First-principles data

According to CCSD(T)//ωB97X-D3(BJ), dissociative electron attachment to gas-phase SbH2(NH2) producing SbH2⁻ and NH2 (remark: not checked against measurements) has a thermochemical onset at 0 K of 1.22 eV.
According to CCSD(T)//ωB97X-D3(BJ), H⁻ production by DEA to gas-phase SiH2(CO) with SiH(CO) as the neutral fragment (remark: not checked against measurements) has a thermochemical onset at 0 K of 2.28 eV.
At the r2SCAN-D4//ωB97X-D3(BJ) level, the gas-phase dissociative ionization e⁻ + MoCp(OH)2 → Mo(OH)2 + Cp⁺ + 2 e⁻ (remark: not checked against measurements; a ground state's spin is unsure) shows a thermochemical onset at 0 K of 11.51 eV.
At the ωB97M-V//ωB97X-D3(BJ) level, the gas-phase DEA channel P(SH) + e⁻ → P⁻ + SH (remark: not checked against measurements; a ground state's spin is unsure) shows a thermochemical onset at 0 K of 2.01 eV.
At the r2SCAN-D4//ωB97X-D3(BJ) level, the gas-phase dissociative ionization e⁻ + Te(OMe) → Te + OCH3⁺ (rearranged) + 2 e⁻ (remark: not checked against measurements) shows a thermochemical onset at 0 K of 9.46 eV.
At the B2GP-PLYP-D3(BJ)//ωB97X-D3(BJ) level, the gas-phase dissociative electron attachment e⁻ + RuO(OH)2 → RuO(OH)⁻ + OH (remark: not checked against measurements; a ground state's spin is unsure) shows a thermochemical onset at 0 K of 1.74 eV.
According to r2SCAN-D4//ωB97X-D3(BJ), the gas-phase dissociative ionization e⁻ + CF3CH=CF2 → CF3CHCF + F⁺ + 2 e⁻ (parent molecule: 1,1,3,3,3-pentafluoropropene) has a thermochemical onset at 0 K of 22.90 eV.
According to B2GP-PLYP-D3(BJ)//ωB97X-D3(BJ), the gas-phase dissociative electron attachment e⁻ + RuCpEt(CO) → RuEt(CO)⁻ + Cp (remark: not checked against measurements; a ground state's spin is unsure) has a thermochemical onset at 0 K of 3.13 eV.
At the PBE0-D3(BJ)//ωB97X-D3(BJ) level, the gas-phase dissociative ionization e⁻ + B(allyl)Cl2 → BCl2 + allyl⁺ + 2 e⁻ (remark: not checked against measurements) shows a thermochemical onset at 0 K of 11.83 eV.
At the B2GP-PLYP-D3(BJ)//ωB97X-D3(BJ) level, dissociative electron attachment to gas-phase TiCl3(OAc) yielding TiCl2(OAc)⁻ + Cl (remark: not checked against measurements) shows a thermochemical onset at 0 K of 2.05 eV.
At the PBE0-D3(BJ)//ωB97X-D3(BJ) level, the gas-phase dissociative ionization e⁻ + PMe2 → PMe⁺ + CH3 + 2 e⁻ (remark: not checked against measurements) shows a thermochemical onset at 0 K of 11.77 eV.
According to CCSD(T)//ωB97X-D3(BJ), the gas-phase dissociative electron attachment e⁻ + MePO3H2 → CH3P(O)OH + OH⁻ (parent molecule: methylphosphonic acid) (remark: not checked against measurements) has a thermochemical onset at 0 K of 3.37 eV.